{"compound": "δ-Al3FeSi2", "space_group": "Pbcn", "system": "Co incorporated on the Fe sublattice, 1 of 4 replaced", "method": "LDA", "electronic density of states near the Fermi level (within about 0.4 eV) [states/eV per atom]": 0.237}
{"compound": "AlB2", "space_group": "P-3m1", "system": "Re substituting for Al, 1 in 18", "method": "HSE06", "electronic density of states near the Fermi level (within about 0.4 eV) [states/eV per atom]": 0.115}
{"compound": "Pb3Sn2Se2Te3", "space_group": "C2/m", "method": "r2SCAN", "a [Å]": 14.84, "unit cell dimension b [Å]": 4.478, "c-axis lattice parameter [Å]": 10.94, "calculated density [g/cm3]": 7.345, "mean nearest-neighbour (NN) spacing [Å]": 3.096, "cell angle beta (conventional cell) [°]": 119.5}
{"compound": "zinc vanadium fluoride ZnVF5", "space_group": "C2/c", "system": "neutral Zn-site vacancy, calculated in a cell of 28 atoms", "method": "r2SCAN", "average nearest-neighbor outward relaxation at the defect site [Å]": 0.233, "greatest distance moved by any host atom [Å]": 0.595}
{"compound": "niobium vanadium boride NbVB", "space_group": "I4/mmm", "system": "(001) slab, 6.5 Å thick film", "method": "PET-OMat-S (machine-learned potential)", "surface energy [J/m^2]": 2.48}
{"compound": "C15 Co2Ti", "space_group": "Fd-3m", "system": "Sc incorporated on the Co sublattice, 1 of 16 replaced", "method": "r2SCAN", "substitution energy E_sub [eV]": 1.16}
{"compound": "Sc3SiSe", "system": "(100) film, thickness: approx. 15 Å, indexing: ordered cell, substitution: Ga for outermost Sc", "method": "r2SCAN", "electronic density of states near the Fermi level (within about 0.2 eV) [states/eV per atom]": 0.646}
{"compound": "KBaBi intermetallic", "system": "(11-20) film, ≈12 Å thick, K → Au substitution at the outermost K sites", "method": "HSE06", "calculated energy gap [eV]": 0.00}
{"compound": "magnesium vanadium oxide Mg3VO4", "space_group": "Cmmm", "method": "PBEsol+DMFT", "long-time d-shell moment in the paramagnet (maximum over sites) [Bohr magnetons]": 2.909, "largest equal-time local magnetic moment of any d shell [Bohr magnetons]": 2.984}
{"compound": "Sn2ZrS4Se2", "space_group": "C2/m", "method": "PET-MAD-S 1.6+D3(BJ) (machine-learned potential)", "atomic volume [Å^3/atom]": 24.1}
{"compound": "GaIn3As2Sb2", "space_group": "Pmm2", "method": "PBE0", "calculated largest spacing between adjacent energy levels near the Fermi level [eV]": 0.621, "calculated electronic gap between occupied and empty levels [eV]": 0.621}
{"compound": "V4AuC2S", "space_group": "P-6m2", "system": "neutral S-on-Au antisite, 32-atom cell", "method": "LAK", "electronic density of states near the Fermi level (within about 0.4 eV) [states/eV per atom]": 0.603}